## Cl:Si(001)-2×1, reaction BH3(g) + Cl* → BH2* + HCl(g) (exchange with a surface group; the two bonds swap partners) at a surface Ge atom next to Si, 2.36 nm² cell
transition-state theory on rev-vdW-DF2//r2SCAN+rVV10 results
remark: not checked against measurements
log10 of the rate of crossing the barrier in s⁻¹ (from the gas at 1 Torr, per free site, 400 °C): -7.1
log10 of the rate of crossing the barrier in s⁻¹ (from the gas at 1 Torr, per free site, 600 °C): -4.8
log10 of the rate of crossing the barrier in s⁻¹ (from the gas at 1 Torr, per free site, 800 °C): -3.3
log10 of the rate of crossing the barrier in s⁻¹ (from the gas at 1 Torr, per free site, 1000 °C): -2.3
log10 of the rate constant of crossing the barrier in s⁻¹ (from the adsorbed state, 400 °C): 1.0